Simulation summary

Formula & Space group & Theory & Result \\
\hline
monoclinic Mo₂B₂O₉ & Pm & HSE06 & theoretical least direct gap 3.40 eV \\
monoclinic Tl₂HgCd₃Te₅ & Cm & r²SCAN+rVV10 & theoretical least direct gap 0.98 eV \\
full-Heusler Fe2TiGe & Fm-3m & r2SCAN & theoretical least direct gap 0.56 eV; theoretical band gap with spin-orbit coupling 0.49 eV \\
Y2Zr2O7 & P-1 & r²SCANh & theoretical least direct gap 5.01 eV; theoretical band gap with spin-orbit coupling 4.77 eV; density 5.46 g/cm³; energy above competing phases 49 meV/atom \\